Simulation summary

When Au on Ti's site in rutile TiO2 (P42/mnm) (net spin 0 μB at charge +1 and 1 μB at charge 0) is calculated with HSE06 hybrid DFT (remark: one charge is never the lowest (negative U); depends on the cell's size; a lower state was found), the charge-state transition level (+1/0) referenced to the VBM is 1.76 eV and the charge-state transition level (+1/0) under the CBM is 1.66 eV.
We ran r2SCAN meta-GGA on an O atom (bonded to 3 Ga; 2.83 Å from the defect) at an O vacancy with one H 2.3 Å away (charge -1; as H on metal; the missing O was bonded to 2 Ga and 1 Zn; the metals nearest to the vacant site are Zn at 1.2 Å, Ga at 1.7 Å, Ga at 2.5 Å, Ga at 3.0 Å and Ga at 3.1 Å) in a-Ga-Zn-O (cation ratio Ga:Zn = 2:1) (remark: not checked against measurements; a learned potential made the glass; metals trap two of the electrons; without the cell's charged background, about 0.2 eV higher per unit of positive charge; with the core hole its sign may differ) and found that its initial-state contribution to the O 1s binding energy shift from the average over O atoms in the defect-free film is 0.64 eV and its change in the atom's initial-state O 1s binding energy on introducing the defect is 0.10 eV.
We ran r2SCAN meta-GGA on the nearest metal to an H on metal at an O vacancy holding one H (charge -1; with two electrons trapped on metals) in amorphous mixed oxide of indium, gallium and zinc in the atomic proportions 2:1:1 (remark: such values missed their lab check; a learned potential made the glass; most sites may ionize in a larger cell; some sites aren't minima in HSE06; some sites include a lasting rearrangement of the glass; most sites are probably less stable than at charge +1) and found that its mean absolute ⁷¹Ga quadrupolar coupling constant C_Q over 10 sites where that atom is Ga is 20.5 MHz, its ⁷¹Ga nuclear quadrupole coupling constant C_Q (smallest absolute value, 10 sites with Ga in that position) is 13.6 MHz, its maximum absolute ⁷¹Ga quadrupolar coupling constant C_Q among 10 sites where that atom is Ga is 27.8 MHz and its standard deviation (1σ) of the magnitude of the ⁷¹Ga quadrupolar coupling constant C_Q over 10 sites where that atom is Ga is 5.4 MHz.
When a Ga atom (bonded to 5 O at 1.87 to 2.11 Å) in amorphous mixed oxide of indium, gallium and zinc in the atomic proportions 2:3:1 (non-defective cell, melt-quench realization 8) is calculated with r2SCAN meta-GGA (remark: such values missed their lab check; a learned potential made the glass), the ⁷¹Ga quadrupolar coupling constant C_Q is -17.9 MHz and the EFG asymmetry parameter η is 0.51.
When a Ga atom (bonded to 4 O; 3.32 Å from the defect) at interstitial H (charge -1; as H on metal; nearest metals In at 1.9 Å, In at 1.9 Å, Zn at 2.3 Å, In at 2.7 Å and Ga at 3.3 Å) in amorphous In-Ga-Zn oxide (In:Ga:Zn = 3:2:1) is calculated with r2SCAN meta-GGA (remark: not checked against measurements; a learned potential made the glass; usually not the lowest form at this charge; without the cell's charged background, about 0.2 eV higher per unit of positive charge; with the core hole its sign may differ), the initial-state contribution to the Ga 1s binding energy shift from the average over Ga atoms in the defect-free film is -0.08 eV and the change in the atom's initial-state Ga 1s binding energy on introducing the defect is 0.08 eV.
We ran HSE06 hybrid DFT on Be on Al's site next to Sc on Al's site in wurtzite AlN (P63mc) (charge +1, spin 1, about C1 symmetry, nucleus: Al with 4 N at 1.87 to 1.89 Å, 1.89 Å from the atom with the most spin) (remark: the isotropic part lacks core polarization) and found that its smallest-magnitude principal value of the ²⁷Al hyperfine tensor is -12.6 MHz, its intermediate-magnitude principal component of A(²⁷Al) is -14.1 MHz and its largest-magnitude principal value of the ²⁷Al hyperfine tensor is -14.3 MHz.
We ran HSE06 hybrid DFT on a Si dangling bond (backed by two Si and one O) with added Cl near the interface of HfSiO4 on Si(001) (0.6 Å into the Si from interface 2, the lower (001) face of Si against HfSiO4) (remark: one site in one model; the site was built around H, so may be tight; a lower structure may be missing; not checked against measurements) and found that its passivation reaction energy referenced to molecular Cl<sub>2</sub> (E<sub>F</sub> at Si mid-gap, negative = exothermic) is -2.31 eV and its energy change on passivation by HCl, giving off 1/2 H<sub>2</sub>, with the Fermi level at the centre of the silicon band gap (negative if energy is released) is -1.33 eV.
When NH<sub>3</sub>-mediated Si–N bond cleavage in the Si(OH)<sub>3</sub>-NH<sub>2</sub> cluster model of SiN_x in water (associative attack at 1 molar etchant, with 3 more water molecules included explicitly) is calculated with DLPNO-CCSD(T)/CBS//B3LYP-D4 plus ωB97M-V/SMD solvation (remark: this method missed its lab check), the reactant-complex free energy at 25 °C, referenced to the free reactants is 16.5 kJ mol⁻¹, the G<sub>rel</sub> of the 1st TS (forming Si–N bond, 25 °C, zero at separated reactants) is 54.6 kJ mol⁻¹, the ΔG(separated reactants → intermediate adduct) at 25 °C is 34.0 kJ mol⁻¹, the ΔG<sub>TS2</sub> relative to the free reactants (Si-N breaking, T = 25 °C) is 55.5 kJ mol⁻¹ and the G<sub>rel</sub> of the product complex (25 °C, reference: infinitely separated reactants) is 1.6 kJ mol⁻¹.
We ran PBE0-D3(BJ)/SMD//B3LYP-D4 with no outer waters and a literature proton hydration energy on the aqueous equilibrium [TiCl(H2O)5]²⁺ ⇌ [TiCl(OH)(H2O)4]⁺ + H⁺ (remark: the same calculation in ωB97M-V/SMD missed its lab check; the method's mean absolute error on like measurements is 4.1 log units) and found that its −log K<sub>a</sub> at 25 °C is -1.4.
When a single cobalt adatom on Ru(0001) whose surface layer is a quarter Ag is calculated with DFT (PBEsol) (remark: the same calculation in r2SCAN+rVV10 missed its lab check on metal adatoms; the added element's arrangement is assumed), the ΔE<sub>ads</sub> from the free atom (negative = exothermic) is -5.008 eV.
When the band of the antisymmetric C-H stretch of CH3 bonded to Si (2 modes per cell) at the reacting site before the step F* + SiMe3* → SiMe3F (earlier: SiMe3F dissociates at its bond to F) on Mo(110) (clean) (cell covering 1.1 square nanometres) is calculated with r²SCAN+rVV10 (remark: such values missed their lab check in r2SCAN+rVV10), the intensity-weighted mean harmonic frequency is 3085 cm^-1, the anharmonic frequency (Morse estimate) is 2956 cm^-1 and the harmonic band position after H → D exchange is 2280 cm^-1.
When P substituted for one Ti atom 0.2 Å below the TiN(100) surface (P shifts off the site during geometry optimization) is calculated with rev-vdW-DF2, the signed vertical distance of P above the clean slab's top atoms is 1.01 Å, the P off-centering distance is 1.62 Å, the distance between P and the closest N atom is 1.76 Å, the distance between P and the closest Ti atom is 2.38 Å, the atoms-in-molecules (AIM) charge of phosphorus is 1.08 e and the maximum displacement of the host atoms is 0.20 Å.